O diffusion along the Σ5(210)[001] STGB in fcc Rh / RPBE (remark: the same calculation in r2SCAN missed its lab check) / E_seg relative to the most stable bulk Rh site (negative = bound): -1.37 eV
clean NiAl(110), surface Al atom (bonded to 6 Ni and 3 Al, and to Cl of the adsorbate; 0.1 Å above the adsorbate-free surface's top heavy atom; one of 4 alike) beside intact adsorbed ZrCl4, adsorption density 1.08 nm⁻² / r²SCAN ΔSCF on r²SCAN+rVV10 geometries (remark: its lab check passed, but had no case like this) / Al 2p3/2 binding energy shift relative to the substrate peak: 0.36 eV / ΔBE_initial(Al 2p3/2) vs. substrate peak: 0.51 eV / final-state contribution to the Al 2p3/2 core-level shift relative to the substrate peak: -0.15 eV
a-Al2O3 with an OH site density of 7.2 sites/nm², inhibitor layer of (diethylamino)trimethylsilane (bound by SiMe3(NEt2) + H* → SiC3H9* + C4H11N), lateral cell area: 1.11 nm² / optB88-vdW//r²SCAN+rVV10 (remark: r2SCAN+rVV10 missed its lab check on layers' densities and losses; one patch of a glass that a learned potential made; the slab has a lower form; this layer may not form) / number of molecules per unit area at saturation (until sites run out or further molecules gain over 0.5 eV less than the first): 2.7 molecules per nm²
wurtzite AlN in P63mc, interstitial Mn / DD-RSH-CAM / shortest Mn–N bond length, q = +4: 1.98 Å / shortest Mn–N bond length, q = +3: 1.93 Å / shortest Mn–N bond length, q = +2: 2.03 Å / shortest Mn–N bond length, q = +1: 2.05 Å / shortest Mn–N bond length, q = 0: 2.07 Å / shortest Mn–N bond length, q = -2: 1.93 Å
α′-Ag3In in #221, (001) surface orientation, in-plane transport direction orthogonal to [100], no grain boundaries, purely diffuse surface scattering / r²SCAN + a Boltzmann size-effect model (remark: not checked against measurements; its bulk resistivity comes from a calculation that missed its lab check) / electrical resistivity as a 5 nm thin film at 295 K: 12.0 uOhm cm / electrical resistivity as a 10 nm thin film at 295 K: 9.12 uOhm cm / electrical resistivity as a 20 nm thin film at 295 K: 7.46 uOhm cm
w-Al0.75Sc0.25N:(Be,O) with Be substituting 2.08% of cations and O substituting 2.08% of anions, zero external stress, random alloy modelled by one Al35Sc12BeN47O SQS / DFT (r2SCAN) (remark: not checked against measurements) / a-axis lattice constant: 3.223 Å / cell length c: 4.996 Å
ZnF2(110) with one added ZnF2 unit, reaction Zn(hfac)2* → Zn(hfac)2(g) at the added Zn atom (originally bonded to 5 F), 1.65 nm² cell / ωB97M-V//r²SCAN+rVV10 (remark: not checked against measurements; a structure isn't fully relaxed) / E_des(etch product): 2.59 eV
W in place of one Ti atom 4.2 Å below the TiN(100) surface / RPBE on rescaled rev-vdW-DF2 geometries (remark: the same calculation in rev-vdW-DF2 missed its lab check on pure metals) / W-for-Ti substitution energy vs. solid tungsten and titanium: 3.49 eV
amorphous In-Ga-Zn oxide (In:Ga:Zn = 3:1:2), O atom (bonded to 3 In and 1 Ga; 3.08 Å from the defect) at an O vacancy holding one H (charge -1; as H on metal; the missing O was bonded to 2 In, 1 Ga and 1 Zn; nearest metals Ga at 1.9 Å, Zn at 1.9 Å, In at 2.1 Å, In at 2.3 Å and In at 3.7 Å) / HSE06 on r²SCAN geometries (remark: such values missed their lab check; a learned potential made the glass; metals trap two of the electrons, and in HSE06 such forms are almost never as stable as charge +1; the sign means little, as η is near 1) / ¹⁷O quadrupolar coupling constant C_Q: 3.29 MHz
β-Si3N4(0001) with 6.0 NH2 and 6.0 NH per nm², reaction N-H* + HfCp(NMe2)3 → N-Hf(C5H5)(NMe2)2* + HNMe2 (first ligand exchange), 1.50 nm² cell / transition-state theory on r²SCAN+rVV10 (remark: this method missed its lab check on barriers) / base-10 logarithm of the rate constant (s⁻¹) at 100 °C, with the adsorbed state as the initial state: -2.0 / base-10 logarithm of the rate constant (s⁻¹) at 200 °C, with the adsorbed state as the initial state: 1.1 / base-10 logarithm of the rate constant (s⁻¹) at 300 °C, with the adsorbed state as the initial state: 3.1 / base-10 logarithm of the rate constant (s⁻¹) at 400 °C, with the adsorbed state as the initial state: 4.5
an isolated pair of neutral Sb atoms, lowest electronic state found, relative to the separate atoms / scalar-relativistic LDA (remark: not checked against measurements) / interatomic potential at 0.8 Å: 737.2 eV / interatomic potential at 0.9 Å: 469.4 eV / interatomic potential at 1 Å: 296.6 eV / interatomic potential at 1.1 Å: 188.5 eV / interatomic potential at 1.2 Å: 121.1 eV / interatomic potential at 1.3 Å: 78.72 eV
gas-phase ligand exchange Ni(acac)2 + BH3 → NiH(acac) + BH2OC(CH3)(CHC(CH3)(O)), acac: acetylacetonate / ωB97M-V//ωB97X-D3(BJ) (remark: not checked against measurements; a ground state's spin is unsure) / TS enthalpy at 298 K vs. separated reactants (triplet path, step 2 of 2): 28.1 kJ/mol
amorphous HfO2 on amorphous InGa3Zn2O8, Ga atom (bonded to 5 O at 1.83 to 2.11 Å; 2.2 Å from the defect's centre; 2.5 Å into the amorphous InGa3Zn2O8 from the interface) at an O vacancy (charge +2; 2.5 Å into the amorphous InGa3Zn2O8 from the interface) in a stack / r²SCAN ΔSCF on HSE06 geometries (remark: atoms' shifts narrowly missed their lab check; one small model of the interface; includes a wider rearrangement of the stack) / ΔBE(Ga 2p) vs. the interior mean of defect-free amorphous InGa3Zn2O8: 0.18 eV
In2O3 (amorphous), In atom (bonded to 5 O; 2.34 Å from the defect) at an O vacancy (charge +2; the missing O was bonded to 4 In; nearest metals In at 2.2 Å, In at 2.3 Å, In at 2.3 Å, In at 2.7 Å and In at 3.6 Å) / LAK on r²SCAN geometries (remark: such values missed their lab check, which had only other elements; a learned potential made the glass; includes a lasting rearrangement of the glass) / ¹¹⁵In quadrupole coupling C_Q (eQV_zz/h): -375 MHz
single gas-phase pair of neutral P and In atoms, lowest-energy spin-unrestricted solution found / scalar-relativistic r²SCAN / N↑ − N↓ at 0.7 Å separation: 0.00 / N↑ − N↓ at 0.8 Å separation: 0.00 / N↑ − N↓ at 0.9 Å separation: 0.00 / N↑ − N↓ at 1 Å separation: 0.00 / N↑ − N↓ at 1.1 Å separation: 0.00 / N↑ − N↓ at 1.2 Å separation: 0.00
clean (110) surface of tungsten, C atom (in C8H23N4Zr; bonded to H and N, and to 3 W of the surface) of reacted Zr(NMe2)4 (split into C8H23N4Zr (on W) and H (on W)), adsorption density 0.88 nm⁻² / r²SCAN ΔSCF on r²SCAN+rVV10 geometries (remark: its lab check passed, but had no case like this; other products may be lower) / C 1s XPS peak position on a Fermi-referenced binding-energy scale calibrated with one measured line: 284.28 eV
interstitial H in amorphous Ga-Zn oxide (Ga:Zn = 2:1), 168-atom sample no. 8 / DD-PBE0 (remark: a learned potential made the glass; the activation energy is too high, to judge by measurements) / percolation threshold energy for long-range hopping above the most stable site, charge state +1: 1.45 eV
third activated complex of the reaction in which HF splits the silicon–oxygen bond of SiF3-OSi(OH)F2 (a cluster mimicking SiO2) in aqueous solution, 3 further explicit waters, etchant at 1 mol/L, associative path; at this point: H transfer / B3LYP-D4/C-PCM / Si-O bond distance (bond to the leaving group): 1.859 Å / magnitude of the imaginary wavenumber: 371 cm⁻¹
NH3 adsorbed on OH-terminated Si(111), with one OH on each top Si atom, coverage 0.87 × 10¹⁴ cm⁻², molecular state / ωB97M-V//r²SCAN+rVV10 (remark: not checked against measurements; an idealized termination) / E_slab+ads − E_slab − E_ads,free: -0.65 eV
substitutional N at the O site in a-InGaZnO with In:Ga:Zn = 2:1:1, mean across 3 sites, local environment of the replaced O: 3 × In + 1 × Zn / hybrid DFT (HSE06) (remark: a learned potential made the glass; not checked against measurements, and a related check on crystals missed; a single hole may be bound too weakly) / Ec − ε(0/−): 1.06 eV / ε(0/−) − Ev: 1.26 eV
CCHCHCHC(a) → CCHCCHC(a) + H(a) on the Ni(111) facet / harmonic transition-state theory on r²SCAN+rVV10//rev-vdW-DF2 (remark: the same calculation in rev-vdW-DF2 missed its lab check on barriers) / base-10 logarithm of the forward reaction rate constant in s⁻¹ at 200 °C: 2.5 / base-10 logarithm of the forward reaction rate constant in s⁻¹ at 300 °C: 4.3 / base-10 logarithm of the forward reaction rate constant in s⁻¹ at 400 °C: 5.6 / log₁₀(k_−1/s⁻¹), reverse step, per site with θ = 1 for each reacting adsorbate, T = 300 °C: 8.4
substitutional F at the O site in a-InGaZnO with In:Ga:Zn = 2:2:1, where the host O had bonds of 1.91 Å to Zn and 2.14, 2.18 and 2.25 Å to In, Fermi level at the bottom of the conduction band, with respect to 1/2 F2 and 1/2 O2 / DFT (r2SCAN) (remark: a learned potential made the glass; not checked against measurements; one site in one model) / energy of formation for charge state +1: -1.48 eV
SiGe in F-43m, recoiling Ge atom, bonded to 4 Si, 144-atom cell at 0 K, kicked along [0.17 -1 0.01], 48° from pointing at a bonded neighbour, on a line that passes 1.6 Å from the Si atom 4.3 Å ahead / r²SCAN molecular dynamics (remark: not checked against measurements; from the kinematics of one head-on collision with a free atom) / minimum xenon ion kinetic energy to reach the recoil threshold for any stable defect: 19.6 eV / E_min of electrons to transfer Ed (any surviving defect): 422 keV
CoOI → CoO + I (gas phase) / ωB97M-V//ωB97X-D3(BJ) (remark: not checked against measurements) / bond dissociation energy (BDE) at 0 K: 2.63 eV